Computed values

Task: estimate the r2SCAN+rVV10 result for rhombohedral PuRbSSe (space group R3m).
Answer: electric field gradient Vzz at Rb -5.15 ×10²¹ V/m², EFG asymmetry (Rb) 0.04, magnitude of CQ(Rb) 16.6 MHz, highest Rb NQR frequency 8.32 MHz, electric field gradient Vzz at Se -1.99 ×10²¹ V/m² and EFG asymmetry (Se) 0.76

Task: estimate the r2SCAN+rVV10 result for trigonal Br3Cl6Cs3Sb2 (space group P-3m1).
Answer: electric field gradient Vzz at Sb -5.47 ×10²¹ V/m², EFG asymmetry (Sb) 0.00, magnitude of CQ(Sb) 71.9 MHz, highest Sb NQR frequency 21.6 MHz, electric field gradient Vzz at Br 25.2 ×10²¹ V/m² and EFG asymmetry (Br) 0.07

Task: estimate the r²SCAN result for monoclinic Rh2Sr5Zn5 (space group C2/m).
Answer: electric field gradient Vzz at Rh 3.64 ×10²¹ V/m² and EFG asymmetry (Rh) 0.30

Q: What does r2SCAN+U give for tetragonal Cs2O9V4 (space group P4_2/m)?
A: The electric field gradient Vzz at Cs is 1.62 ×10²¹ V/m², the EFG asymmetry (Cs) is 0.32, the magnitude of CQ(Cs) is 0.135 MHz, the highest Cs NQR frequency is 0.029 MHz, the electric field gradient Vzz at V is 7.24 ×10²¹ V/m² and the EFG asymmetry (V) is 0.12.

Q: What does r2SCAN+rVV10 give for orthorhombic La3P2Sb (space group Immm)?
A: The electric field gradient Vzz at Sb is -2.16 ×10²¹ V/m², the EFG asymmetry (Sb) is 0.66, the magnitude of CQ(Sb) is 28.3 MHz, the highest Sb NQR frequency is 7.92 MHz, the electric field gradient Vzz at P is 0.90 ×10²¹ V/m² and the EFG asymmetry (P) is 0.10.

Task: estimate the r²SCAN result for rhombohedral CrNa4S8Ti3 (space group R3m).
Answer: electric field gradient Vzz at Cr -0.87 ×10²¹ V/m², EFG asymmetry (Cr) 0.00, magnitude of CQ(Cr) 3.17 MHz, highest Cr NQR frequency 1.58 MHz, electric field gradient Vzz at Ti -3.45 ×10²¹ V/m² and EFG asymmetry (Ti) 0.16

Task: estimate the r²SCAN result for Zr2Fe2In (space group Cmmm).
Answer: electric field gradient Vzz at In -14.1 ×10²¹ V/m², EFG asymmetry (In) 0.02, magnitude of CQ(In) 263 MHz and highest In NQR frequency 43.9 MHz

Q: What does r2SCAN+U give for CrV3O9 (space group C2/c)?
A: The electric field gradient Vzz at Cr is -0.99 ×10²¹ V/m², the EFG asymmetry (Cr) is 0.74, the magnitude of CQ(Cr) is 3.60 MHz and the highest Cr NQR frequency is 1.96 MHz.

Q: What does r²SCAN give for monoclinic H4KLiN2O6S2 (space group P2_1)?
A: The electric field gradient Vzz at K is -1.68 ×10²¹ V/m², the EFG asymmetry (K) is 0.62, the magnitude of CQ(K) is 2.45 MHz, the highest K NQR frequency is 1.30 MHz, the electric field gradient Vzz at Li is 0.03 ×10²¹ V/m² and the EFG asymmetry (Li) is 0.90.

Task: estimate the r²SCAN result for tetragonal Al2Fe2IrPdTi2 (space group P-4m2).
Answer: electric field gradient Vzz at Ti -1.44 ×10²¹ V/m², EFG asymmetry (Ti) 0.97, magnitude of CQ(Ti) 8.57 MHz, highest Ti NQR frequency 1.65 MHz, electric field gradient Vzz at Pd 0.90 ×10²¹ V/m² and EFG asymmetry (Pd) 0.54

Task: estimate the r²SCAN result for orthorhombic Bi4Ti3Y (space group Fmmm).
Answer: electric field gradient Vzz at Y 3.29 ×10²¹ V/m² and EFG asymmetry (Y) 0.35

Task: estimate the r²SCAN result for tetragonal B2Ir5MgZr2 (space group P4/mbm).
Answer: electric field gradient Vzz at Mg 0.24 ×10²¹ V/m², EFG asymmetry (Mg) 0.00, magnitude of CQ(Mg) 1.17 MHz, highest Mg NQR frequency 0.352 MHz, electric field gradient Vzz at Zr 2.13 ×10²¹ V/m² and EFG asymmetry (Zr) 0.36

Q: What does r2SCAN+rVV10 give for rhombohedral Sb3Te (space group R-3m)?
A: The electric field gradient Vzz at Te is 2.88 ×10²¹ V/m² and the EFG asymmetry (Te) is 0.00.

Q: What does r²SCAN give for Mn2CoGe (space group Imm2)?
A: The electric field gradient Vzz at Co is -3.18 ×10²¹ V/m², the EFG asymmetry (Co) is 0.61, the magnitude of CQ(Co) is 32.3 MHz, the highest Co NQR frequency is 6.65 MHz, the electric field gradient Vzz at Ge is 2.60 ×10²¹ V/m² and the EFG asymmetry (Ge) is 0.56.

Task: estimate the r2SCAN+rVV10 result for monoclinic C9H6OS (space group Pc).
Answer: electric field gradient Vzz at O -14.2 ×10²¹ V/m², EFG asymmetry (O) 0.20, magnitude of CQ(O) 8.77 MHz, highest O NQR frequency 2.61 MHz, electric field gradient Vzz at S 16.4 ×10²¹ V/m² and EFG asymmetry (S) 0.77

Q: What does r²SCAN give for tetragonal AgCu2Se4Si (space group I-42m)?
A: The electric field gradient Vzz at Si is -0.25 ×10²¹ V/m², the EFG asymmetry (Si) is 0.00, the electric field gradient Vzz at Se is 22.2 ×10²¹ V/m² and the EFG asymmetry (Se) is 0.01.